First-principles data

When the reaction Al(CH3CH(CH2)CH3)2* + TiI4* → Al(CH3CH(CH2)CH3)2I* + TiI3* on Al-terminated Al3Ti(110) is calculated with RPBE//rev-vdW-DF2 (remark: this method puts whole depositions too far uphill), the reaction energy (each species adsorbed separately) is 0.14 eV.

When AlH2I(ads) → AlHI(ads) + H(ads) on Al-terminated Ni2Al3(10-11) is calculated with RPBE//rev-vdW-DF2 (remark: this method puts whole depositions too far uphill), the reaction energy (each species adsorbed separately) is -0.14 eV.

When the bond scission of adsorbed CH3OH that gives CH3O* and H* on rhodium (100) is calculated with optB88-vdW//rev-vdW-DF2 (remark: not checked against measurements), the reaction energy (each species adsorbed separately) is -0.35 eV.

When the reaction AsH2* + H* → AsH* + H2(g) (elimination from an adsorbed fragment; the group's H leaves with the other site's H) at two bonded surface atoms (Ge-AsH2 and Ge-H) on otherwise hydrogen-terminated Ge(110) surface (1.36 nm² slab cell) is calculated with RPBE//r2SCAN+rVV10 (remark: not checked against measurements), the reaction energy (to the separated products, at the best site found) is 1.03 eV.

We ran rev-vdW-DF2 on the reaction SiHI* → SiI* + H* on Mo/Si-terminated tetragonal MoSi2(110) (remark: not checked against measurements) and found that its reaction energy (each species adsorbed separately) is -0.14 eV.

When the reaction Me-amd* → CH3NC(CH3)NCH2* + H* on Ru(10-15) precovered with 23.6 B per nm² (1.35 nm² cell, Me-amd: N,N'-dimethylacetamidinate) is calculated with RPBE//rev-vdW-DF2 (remark: not checked against measurements; the surface itself rearranges; the layer rearranges into a higher form than its reference, and a lower one may exist; the search may have missed a lower arrangement of the layer), the reaction energy (each species adsorbed separately) is -0.90 eV.

We ran HSE06-D3(BJ)//r2SCAN+rVV10 on the reaction O-H* + InCp → O-In* + CpH (first ligand exchange) on hydroxylated rutile-SnO2(110) carrying 4.7 terminal OH nm⁻² and 4.7 bridging OH nm⁻² (1.29 nm² slab cell) (remark: not checked against measurements; its electronic state is in doubt; sensitive to the slab's thickness) and found that its reaction energy (from the separated reactants to the separated products) is -0.39 eV, its reaction energy (from the separated reactants to the adsorbed products, before desorption) is -0.94 eV and its desorption energy of the gaseous product is 0.55 eV.

We ran optB88-vdW//rev-vdW-DF2 on the dissociation of adsorbed H2 into 2 H adatoms on Ir(111) with CO preadsorbed at 7.8 nm⁻² (simulation cell of 1.03 nm² in the surface plane) (remark: not checked against measurements) and found that its reaction energy (each species adsorbed separately) is -0.62 eV.

We ran rev-vdW-DF2 on the reaction O2* → 2 O* on Si-terminated ZrSi2(021) (axes c < a < b) (remark: not checked against measurements) and found that its reaction energy (each species adsorbed separately) is -4.96 eV.

When CH3CCHC(CH2)O(ads) → CH2CCHC(CH2)O(ads) + H(ads) on Al-terminated NiAl(100) is calculated with r2SCAN+rVV10//rev-vdW-DF2 (remark: not checked against measurements), the reaction energy (each species adsorbed separately) is -0.47 eV.

We ran r2SCAN+rVV10//rev-vdW-DF2 on Al–Cl scission on Al/Ru-terminated RuAl(110) (*Al(N(CH3)2)Cl → *Al(N(CH3)2) + *Cl) (remark: this method puts whole depositions too far uphill; the slab's lower magnetic state isn't used) and found that its reaction energy (each species adsorbed separately) is 0.26 eV.

When the reaction Ti(NMe2)4 → Ti(NMe2)3* + NMe2* (dissociative adsorption) on bare β-Si3N4(0001) (1.50 nm² cell) is calculated with HSE06-D3(BJ)//r2SCAN+rVV10 (remark: not checked against measurements; other bonds change too), the reaction energy (from the separated reactants to the product) is -7.37 eV.